Calculated properties

## oxygen-vacancy–sulfur complex near the interface of an amorphous HfO2 film on amorphous SiO2, within non-crystalline HfO2, 0.3 Å from interface no. 1
HSE results
remark: one site in one model; the passivant doesn't stay bonded at the defect; includes a wider rearrangement of the stack; an unsure charge correction; this method missed its lab check
E_t − E_v (+6/0), a-HfO2: 1.65 eV